Within r²SCAN+rVV10, sodium beryllium nitride (NaBeN) (P4/nmm) is found to have a ρ of 2.77 g/cm^3, a decomposition energy ΔEd (compound minus competing phases) of 80 meV per atom and an E_coh per atom of 3.98 eV per atom. GeC (R-3m) was studied in r²SCAN, where its ρ equals 5.71 g/cm^3 and its E_coh per atom equals 5.24 eV per atom. Within r²SCAN+rVV10, the Rb-Na-Bi compound RbNa2Bi (Pmmn) is found to have a ρ of 3.80 g/cm^3, a decomposition energy ΔEd (compound minus competing phases) of 15 meV per atom and an E_coh per atom of 1.90 eV per atom. Within r²SCAN+rVV10, thallium zinc telluride (Tl2ZnTe2) (Ibam) is found to have a ρ of 7.36 g/cm^3 and an E_coh per atom of 2.65 eV per atom. Ba3Hg3Si2O8 (C2/m) was studied in r²SCAN+rVV10, where its ρ equals 5.96 g/cm^3, its decomposition energy ΔEd (compound minus competing phases) equals 134 meV per atom and its E_coh per atom equals 4.99 eV per atom. B2SeS (R3m) was studied in r²SCAN+rVV10, where its ρ equals 3.68 g/cm^3, its decomposition energy ΔEd (compound minus competing phases) equals 38 meV per atom and its E_coh per atom equals 4.92 eV per atom. Within r²SCAN+rVV10, thallium tin fluoride (TlSn2F7) (P312) is found to have a ρ of 4.64 g/cm^3, a decomposition energy ΔEd (compound minus competing phases) of 272 meV per atom and an E_coh per atom of 3.84 eV per atom. Within r²SCAN+U, PbNi3O6 (R3) is found to have a ρ of 7.67 g/cm^3 and a decomposition energy ΔEd (compound minus competing phases) of 64 meV per atom. Within r²SCAN+rVV10, lithium beryllium nitride (LiBeN) (Pnma) is found to have a ρ of 1.92 g/cm^3 and an E_coh per atom of 4.39 eV per atom. the Ra-Ac-Pt compound RaAcPt2 (P21/m) was studied in r²SCAN, where its ρ equals 11.74 g/cm^3, its decomposition energy ΔEd (compound minus competing phases) equals 13 meV per atom, its E_coh per atom equals 5.09 eV per atom and its Fermi-level density of states equals 0.44 per eV per atom. RbAcHf2O6 (Pmn21) was studied in r²SCAN, where its ρ equals 8.93 g/cm^3 and its E_coh per atom equals 6.91 eV per atom. Within GGA-PBEsol, TaHS (P-3m1) is found to have a ρ of 8.76 g/cm^3 and a Fermi-level density of states of 0.14 per eV per atom. KNaSiF6 (P312) was studied in r²SCAN+rVV10, where its ρ equals 2.57 g/cm^3 and its E_coh per atom equals 4.74 eV per atom. Within r²SCAN, Ni2Cu2Al (I4/mmm) is found to have a ρ of 7.97 g/cm^3, an E_coh per atom of 4.40 eV per atom and a Fermi-level density of states of 0.447 per eV per atom. Within r²SCAN, lead copper indium sulfide (Pb2CuIn3S7) (P-1) (NSP calculation) is found to have a ρ of 6.06 g/cm^3 and an E_coh per atom of 3.52 eV per atom. Within r²SCAN, NbB12 (Fm-3m) is found to have a ρ of 3.74 g/cm^3, an E_coh per atom of 6.24 eV per atom and a Fermi-level density of states of 0.13 per eV per atom. Within rev-vdW-DF2, CdZnOF2 (C2) is found to have a ρ of 5.83 g/cm^3. SrCd2Cl6 (P-31m) was studied in r²SCAN+rVV10, where its ρ equals 3.59 g/cm^3, its decomposition energy ΔEd (compound minus competing phases) equals 26 meV per atom and its E_coh per atom equals 3.29 eV per atom. Within GGA-PBEsol, scandium hafnium selenide (Sc2HfSe4) (C2/m) is found to have a ρ of 6.47 g/cm^3 and a Fermi-level density of states of 0.38 per eV per atom. hexagonal BN was studied in rev-vdW-DF2, where its ρ equals 2.31 g/cm^3 and its decomposition energy ΔEd (compound minus competing phases) equals -1187 meV per atom. When it is measured, the density is 2.27 g/cm³ (hexagonal, ceramic, sintered). ZnBeSe2 (I-42d) was studied in r²SCAN, where its ρ equals 4.88 g/cm^3, its decomposition energy ΔEd (compound minus competing phases) equals 10 meV per atom and its E_coh per atom equals 3.47 eV per atom. NaLi2NbSe4 (P-1) was studied in r²SCAN+rVV10, where its ρ equals 4.26 g/cm^3, its decomposition energy ΔEd (compound minus competing phases) equals 28 meV per atom and its E_coh per atom equals 3.90 eV per atom. potassium scandium telluride (KScTe2) (I4/mcm) was studied in r²SCAN+rVV10, where its ρ equals 4.07 g/cm^3 and its E_coh per atom equals 3.86 eV per atom. Within r²SCAN, the Ba-Ca-Hg compound Ba2CaHg (P4/mmm) is found to have a ρ of 4.73 g/cm^3, a decomposition energy ΔEd (compound minus competing phases) of 26 meV per atom, an E_coh per atom of 1.96 eV per atom and a Fermi-level density of states of 1.00 per eV per atom. cesium platinum phosphide (Cs2PtP2) (I4/mmm) was studied in r²SCAN, where its ρ equals 3.88 g/cm^3, its decomposition energy ΔEd (compound minus competing phases) equals 103 meV per atom and its E_coh per atom equals 3.35 eV per atom. Within r²SCAN, thorium hafnium oxide (ThHfO4) (P2/c) is found to have a ρ of 9.68 g/cm^3 and an E_coh per atom of 7.90 eV per atom. Within DFT-LDA, lanthanum scandium lead carbide (La2Sc2Pb2C) (I4/mmm) is found to have a ρ of 7.71 g/cm^3 and a Fermi-level density of states of 0.16 per eV per atom. Within r²SCAN, TlFeSe2 (I-42d) is found to have a ρ of 6.14 g/cm^3 and an E_coh per atom of 3.38 eV per atom. Within r²SCAN, ytterbium palladium germanide (Yb2Pd3Ge5) (Ibam) is found to have a ρ of 9.23 g/cm^3, a decomposition energy ΔEd (compound minus competing phases) of 4 meV per atom, an E_coh per atom of 4.24 eV per atom and a Fermi-level density of states of 0.48 per eV per atom. When Yb2Pd3Ge5 (Ibam) is measured, the density is 9.23 g/cm³ (U2Co3Si5 type, 298 K, X-ray density, powder XRD Rietveld). Within r²SCAN, tungsten phosphide (W3P) (I-42m) is found to have a ρ of 16.63 g/cm^3, a decomposition energy ΔEd (compound minus competing phases) of 104 meV per atom, an E_coh per atom of 6.93 eV per atom and a Fermi-level density of states of 0.57 per eV per atom. Within r²SCAN+rVV10, calcium bromide (CaBr2) (Pbcn) is found to have a ρ of 3.45 g/cm^3, a decomposition energy ΔEd (compound minus competing phases) of 5 meV per atom and an E_coh per atom of 4.02 eV per atom. Experiment gives CaBr2 (Pnnm) a density of 3.353 g/cm³ (given as specific gravity) and a cohesive energy of 257.3 kcal/mol. lithium thallium indium oxide (Li2TlInO4) (I-4m2) was studied in r²SCAN, where its ρ equals 7.18 g/cm^3 and its E_coh per atom equals 3.96 eV per atom.